Simulation summary

With PBEsol, we obtain for ZrTiSi2 (space group Pmn21) a mean density of states in a window of roughly ±0.2 eV centred on E_F of 0.290 states/eV per atom.
Calculations on a two-dimensional structure of WTe₂ (tungsten telluride) (-0.75% equibiaxial in-plane strain) with PBE yield a mean density of states in a window of roughly ±0.2 eV centred on E_F of 0.157 states/eV per atom, an elastic strain energy of 1.754 meV per atom and a mean in-plane stress (σ_xx + σ_yy)/2 (negative in compression) of -1.000 N/m.
Calculations on tetragonal lanthanum carbide (space group I4/mmm) with r2SCAN yield a mean density of states in a window of roughly ±0.2 eV centred on E_F of 0.325 states/eV per atom and an average v_F of 7.486 10⁵ m/s.
With PBE, we obtain for Sn3Ge (space group C2/m) (-0.75% uniaxial strain along [100]) a mean density of states in a window of roughly ±0.2 eV centred on E_F of 0.434 states/eV per atom.